Calculated properties

When an O atom (bonded to 1 Si at 1.59 Å and 1 Hf at 2.10 Å with an angle of 127°; 0.6 Å into the amorphous HfO2 from the interface) in a stack of amorphous HfO2 film on amorphous SiO2 is calculated with r²SCAN ΔSCF on HSE06 geometries (remark: atoms' shifts narrowly missed their lab check; one small model of the interface), the O 1s CLS vs. mean BE inside a-HfO2 is 0.19 eV.
When the gas-phase ligand exchange ScBr3 + Si2H6 → ScHBr2 + SiH3SiH2Br is calculated with PBE0-D3(BJ)//ωB97X-D3(BJ) (remark: not checked against measurements), the heat of reaction ΔH at 298 K is 137.6 kJ/mol.
When the reaction C5H13O2Si* + H2O → C5H14O3Si + H* at a full inhibitor layer of trimethoxy(propyl)silane (bound by Si(nPr)(OMe)3 + H* → SiC5H13O2* + CH4O; 2.0 per nm²) on non-crystalline TiO2 with 4.1 surface OH groups per square nanometer (1.46 nm² cell, gas at 10 Pa) is calculated with transition-state theory on optB88-vdW//r²SCAN+rVV10 (remark: r2SCAN+rVV10 missed its lab check on layers' densities and losses; one patch of a glass that a learned potential made; the reference surface relaxed to a lower form), the lg(k/s⁻¹) for the reaction starting from the adsorbed state, 250 °C is -2.7.
We ran r2SCAN on the molecular N2 interstitial defect in a-In2O3 (charge 0, as an N2 molecule, with N bonded to no metal, and N bonded to no metal) (remark: a learned potential made the glass) and found that its bond distance R_N–N is 1.098 Å, its ω_max of the defect (harmonic, host fixed) is 2335 cm-1 and its average Bader charge of those N atoms is -0.06 e.